First-principles data

HSE06 gives AlTi₄N₂S in P-6m2, No. 187 a DOS near E_F (about ±0.2 eV) of 0.393 states/eV per atom, an arithmetic mean of the Voigt and Reuss shear moduli of 124.5 GPa, a Young's modulus (Voigt–Reuss–Hill average) of 303.6 GPa, an elastic stiffness coefficient c11 of 317.6 GPa, an elastic stiffness coefficient c12 of 98.36 GPa and an elastic stiffness coefficient c13 of 110.7 GPa.